Simulation summary

r2SCAN with semicore states predicts that an O atom (bonded to 2 In and 1 Ga at 1.87 to 2.21 Å) in amorphous In-Ga-Zn-O (In:Ga:Zn = 3:1:1) (pristine structure from quench run 6) (remark: such values missed their lab check; a learned potential made the glass) has an oxygen-17 quadrupolar coupling C_Q of 3.61 MHz.
PBEsol predicts that the band of the Si-H stretch of SiH bonded to three Si (one mode per cell) at the reacting site before the step Cl* + H* → HCl(g) (at neighbouring atoms of two dimers in one row (Si-Cl and Si-H)) on otherwise clean Si0.75Ge0.25(001)-2×1 (A_cell = 2.4 nm²) has a mean bond distance of the stretching bonds of 1.504 angstrom.
PBEsol ΔSCF on r2SCAN geometries gives the point defect Bi_Cd in zinc-blende CdTe (charge +1, atom: Te with 3 Cd at 2.88 Å and 1 Bi at 3.02 Å, 3.0 Å from the defect) (remark: such values missed their lab check, which had only other elements) a Te 3d core-electron binding energy shift (ΔCEBE) relative to the pristine lattice of 0.29 eV.
r2SCAN on HSE06 geometries predicts that a nearest-neighbor Al_Hf–V_O pair in ferroelectric orthorhombic HfO2 (charge 0, spin 1/2, on the O site with 4 Hf at a mean 2.18 Å, about C1 symmetry, nucleus: Hf with 7 O at 2.06 to 2.25 Å, 3.75 Å from the atom with the most spin) (remark: the electron may be partly the host's own) has a local spin population from Voronoi analysis of 0.005 electrons.
r2SCAN+rVV10 on r2SCAN geometries predicts that an extra Ni atom in amorphous Y2O3 (charge +1, Fermi level at mid-gap, mean over cells' lowest sites) (remark: not checked against measurements; a learned potential made the glass; the glass settled further in some cells) has a dissolution energy relative to bulk Ni of 0.80 eV and a solution energy relative to an isolated Ni atom of -4.05 eV.
RPBE on r2SCAN geometries gives the recoil ejection of Br from the surface of initially bare Mo(110), then modified (added Br: 7.2 per nm²) (kick along the outward normal to the Br atom, which has 3 Br-Mo bonds to the surface and is outermost, 0.84 nm² cell at 0 K) (remark: the same calculation in r2SCAN missed its lab check on differences between elements' cohesive energies) an energy cost of removing a neutral bromine atom with all atomic positions fixed of 3.07 eV.
HSE06 gives a nearest-neighbor C_Al–La_Al pair in corundum (Al2O3) (charge +2, spin 1/2, about C1 symmetry, nucleus: O with 4 Al at 1.85 to 1.98 Å, 4.83 Å from the atom with the most spin) a ¹⁷O principal hyperfine coupling constant (smallest in magnitude) of -0.17 MHz, a ¹⁷O A-tensor eigenvalue of intermediate magnitude of -0.19 MHz, a principal component of A(¹⁷O) with the largest absolute value of -9.66 MHz and a core contribution to the ¹⁷O Fermi contact term of 2.46 MHz.
LAK on r2SCAN geometries predicts that an O atom (neighbours Ga at 1.92 Å (which has 4 O), Zn at 1.96 Å (4 O), Zn at 2.03 Å (3 O), Zn at 2.15 Å (5 O); 2.89 Å from the defect) at an O vacancy (charge 0; the missing O was bonded to 1 Ga and 2 Zn; nearest metals Ga at 1.5 Å, Zn at 1.7 Å, Zn at 2.2 Å, Zn at 3.1 Å and Zn at 3.2 Å) in amorphous In-Ga-Zn-O (In:Ga:Zn = 1:1:4) (remark: such values missed their lab check; a learned potential made the glass) has an oxygen-17 quadrupolar coupling C_Q of 2.67 MHz and an electric-field-gradient (EFG) asymmetry η of 0.43.